Simulation summary

lithium cuprate in No. 71, (103) facet, Li termination above O, from the bulk band edges; HSE06 hybrid DFT; electron affinity 1.8 eV
Sr2Si2Se5 in No. 14, antimony-on-selenium substitution (SbSe), lattice site 4e (0.09, 0.08, 0.94), growth environment where the defect forms most readily; r2SCAN+rVV10 with HSE06 band edges; formation energy with Fermi level at valence band top (charge +1) 0.30 eV; formation energy with Fermi level at valence band top (charge 0) 1.37 eV; formation energy with Fermi level at valence band top (charge -1) 2.65 eV
AgMg2InSe4 in No. 121, (101) facet, half a layer of Ag termination above Se, from the bulk band edges; HSE06 hybrid DFT; ionization potential 6.4 eV
Sr3AlSb3 in No. 64, aluminum monovacancy (VAl); r2SCAN+rVV10 with HSE06 band edges (remark: further charges may be stable); transition level above valence band (+1/-1) 0.12 eV; transition level below conduction band (+1/-1) 0.91 eV; transition level above valence band (-1/-2) 0.42 eV; transition level below conduction band (-1/-2) 0.61 eV; transition level above valence band (-2/-3) 0.64 eV; transition level below conduction band (-2/-3) 0.39 eV
LaAgTeS in No. 166, (10-14) facet, AgS termination above LaTe, from the bulk band edges; HSE06 hybrid DFT; ionization potential 5.3 eV
LT-TiPtGe, germanium monovacancy (VGe); DD-RSH-CAM; transition level above valence band (-3/-4) 1.10 eV; transition level below conduction band (-3/-4) 0.29 eV
baddeleyite-type hafnium oxide, barium-lutetium pair (BaHf–LuHf); r2SCAN meta-GGA; lowest energy found relative to the nearest pair (charge -3, 4.54 Å apart) -0.10 eV
YCo9Si4 in No. 140, neutral cobalt monovacancy (VCo), cobalt-rich environment, lattice site 4d at (x, y, z) = (0, 0.5, 0); r2SCAN meta-GGA; formation energy 0.8 eV
MgO in Fm-3m, Na on Mg's site next to a vacancy of O; r2SCAN meta-GGA; lowest energy found relative to the nearest pair (charge +1, 3.64 Å apart) 0.60 eV; lowest energy found relative to the nearest pair (charge +1, 4.7 Å apart) 0.47 eV
Sr2CuSi2O7 in P-421m; r2SCAN meta-GGA; computed band gap 1.4 eV
zinc-blende cadmium selenide, cadmium vacancy migration, ion charge: 2, path: the easiest; HSE06 on a learned potential's paths; migration barrier 0.96 eV
Ba2Cu3O5 in No. 71, (001) facet, Cu termination above O; r2SCAN meta-GGA; work function 4.3 eV